DFT results

According to r²SCAN, Hf2Pt9Cu [#123] has an elastic stiffness constant C11 of 335 GPa, an elastic stiffness constant C12 of 194 GPa, an elastic stiffness constant C13 of 203 GPa, an elastic stiffness constant C33 of 328 GPa, an elastic stiffness constant C44 of 117 GPa and an elastic stiffness constant C66 of 106 GPa.

At the r²SCAN level, NiRuGa2 [P4/mmm] shows an elastic stiffness constant C11 of 331 GPa, an elastic stiffness constant C12 of 108 GPa, an elastic stiffness constant C13 of 164 GPa, an elastic stiffness constant C33 of 290 GPa, an elastic stiffness constant C44 of 111 GPa and an elastic stiffness constant C66 of 68.8 GPa.

At the r²SCAN+U level, Ba5V5O14 [#5] shows an elastic stiffness constant C44 of 36.5 GPa, an elastic stiffness constant C55 of 41.2 GPa, an elastic stiffness constant C66 of 50.7 GPa, an elastic stiffness constant C15 of 1.0 GPa, an elastic stiffness constant C25 of 5.0 GPa and an elastic stiffness constant C35 of 2.3 GPa.

At the r²SCAN level, Sc2Zr3Co2 [C2/m] shows an elastic stiffness constant C46 of -1.5 GPa.

At the r²SCAN level, Ti4Zn3In [#123] shows an elastic stiffness constant C11 of 165 GPa, an elastic stiffness constant C12 of 92.1 GPa, an elastic stiffness constant C13 of 73.8 GPa, an elastic stiffness constant C33 of 185 GPa, an elastic stiffness constant C44 of 100 GPa and an elastic stiffness constant C66 of 81.7 GPa.

According to r²SCAN, yttrium oxysulfate [#15] has an elastic stiffness constant C11 of 180 GPa, an elastic stiffness constant C12 of 110 GPa, an elastic stiffness constant C13 of 95.0 GPa, an elastic stiffness constant C22 of 222 GPa, an elastic stiffness constant C23 of 84.0 GPa and an elastic stiffness constant C33 of 207 GPa.

According to r²SCAN, LaPd5P2 [#71] (remark: elastically unstable) has an elastic stiffness constant C44 of -7.2 GPa, an elastic stiffness constant C55 of 38.7 GPa and an elastic stiffness constant C66 of 42.8 GPa.

According to r²SCAN, YSnF7 [#14] has an elastic stiffness constant C44 of 63.2 GPa, an elastic stiffness constant C55 of 50.3 GPa, an elastic stiffness constant C66 of 41.9 GPa, an elastic stiffness constant C15 of 20.5 GPa, an elastic stiffness constant C25 of -19.4 GPa and an elastic stiffness constant C35 of -0.5 GPa.